Simulation summary

We ran PET-MAD-S 1.6 (machine-learned potential) on Ti₂VCu in P4₂/mmc and found that its frequency of the lowest Γ-point optical mode (negative values denote imaginary frequencies) is 126.8 1/cm.
When NaLi2ScP2 in P-3m1 is calculated with r2SCAN meta-GGA, the m_h* (harmonic average over directions) is 0.366 m₀.
When Ba2MgS3 in P-3m1 is calculated with DFT (PBEsol) (remark: without LO-TO splitting), the ω_max(Γ) is 290 1/cm.
When η-Mn3N2 in I4/mmm (-2.4% uniaxial strain along [001]) is calculated with PBEsol+SOC, the magnetic moment is 0.00 μ_B/atom.
We ran PET-OMat-S (machine-learned potential) on LaAg₂Ga₂ in I4/mmm and found that its frequency of the lowest Γ-point optical mode (negative values denote imaginary frequencies) is 50.42 1/cm.
We ran DFT (PBEsol) on AcCuTeO₆ in P312 (+2.4% shear, axes [11-20] and [0001]) (remark: without LO-TO splitting) and found that its ω_max(Γ) is 683 1/cm.
When ordered SnSe₁.₅S₀.₅ in Fmm2 is calculated with PET-OMAD-S (machine-learned potential), the heat of formation is -0.23 eV atom⁻¹.
When Pb3Sn2SeTe4 in R-3m is calculated with r2SCAN meta-GGA, the volume per atom is 32.7 A^3/atom.
When HfVGa in P4/nmm is calculated with DFT (PBEsol), the electronic DOS in a window of about ±0.2 eV centered on the Fermi energy is 0.859 states/eV per atom, the intraband plasma frequency ω_p (isotropic average) is 4.371 eV, the bare in-plane plasma frequency ω_p,ab is 4.872 eV, the Drude plasma energy ħω_p along the c axis is 3.140 eV, the direction-averaged ρλ is 10.13 10⁻¹⁶ Ω m² and the ρ_0λ within the basal plane is 8.248 10⁻¹⁶ Ω m².
When AgSeO₃ in P2₁/m ((001) biaxial strain, ε = +4.5%) is calculated with HSE06 hybrid DFT, the volume per atom is 13.6 A^3/atom.
When Au₇Si in Fm-3m is calculated with HSE06 hybrid DFT, the heat of formation is 0.11 eV atom⁻¹.
We ran r²SCAN+D3(BJ) on Sb₂AsS₂ in C2/m (under an applied pressure of 3 GPa) and found that its maximum first-shell bond length around sulfur is 2.677 Å and its dilatation ΔV/V is -7.234 %.
We ran HSE06 hybrid DFT on ZnBiS₂I in C2/m and found that its heat of formation is -0.53 eV atom⁻¹.
We ran HSE06 hybrid DFT on La₃YO in Pm-3m (under an applied pressure of 1.5 GPa) and found that its calculated E_g is 0.00 eV.
We ran PBEsol0 on Ag₂AlBS₄ in I-4 ((001) biaxial strain, ε = +1.5%) and found that its calculated direct band gap is 3.936 eV.
When CoGe₂ in Pnnm is calculated with PET-OMat-S (machine-learned potential), the volume per atom is 15.5 A^3/atom.